| Formula | Theory | Remark | γ_GB [J m⁻²] |
|---|---|---|---|
| asymmetric 52.2° grain boundary (3 -4 0)/(2 -11 10) (Σ75) in fcc Ag | GGA-PBEsol | not checked against measurements; a lower structure may exist; sensitive to the k-points; may depend on the cell's size | 0.64 |
| (31-42) TB in h.c.p. Ru | GGA-PBEsol | the same calculation in r2SCAN missed its lab check | 2.206 |
| Σ = 3 asymmetrical [1-10] tilt boundary (774)/(558) in b.c.c. niobium | GGA-PBEsol | the same calculation in r2SCAN missed its lab check; may depend on the cell's size | 1.329 |
| Σ75 (7-51)[11-2] symmetric tilt grain boundary in fcc Ir | GGA-PBEsol | the same calculation in r2SCAN missed its lab check | 1.886 |